First-principles data

- CrGa [#227], lattice fixed to that of CrAl: PBEsol+DMFT calculated E_gap 0.00 eV
- Li3Ba2SrAsSb2 [#38]: HSE calculated E_gap 1.47 eV
- scandium antimonide [#198]: M06-SX (remark: doubtful) calculated E_gap 0.44 eV
- TaW3Se8 [#187], +2% strain along the [11-20] axis, no transverse cell relaxation: HSE06+D3(BJ) calculated E_gap 0.00 eV
- rock-salt cadmium oxide: HSE calculated E_gap 0.89 eV; vs experiment: optical gap = 2.29 eV (polycrystal, direct, Burstein-shifted, electron concentration 0.9 to 1.6e20 cm-3, photocurrent quantum yield spectra)
- HfSn4Se10 [#164]: r2SCAN+D3(BJ) calculated E_gap 0.84 eV
- W2C [P-31m], +1.6% uniaxial strain along [0001]: HSE12s calculated E_gap 0.00 eV; vs experiment: unstrained W2C (hexagonal): band gap = 0 eV (a metal, no gap)
- InGaAl5P7 [R3m]: HSE calculated E_gap 1.78 eV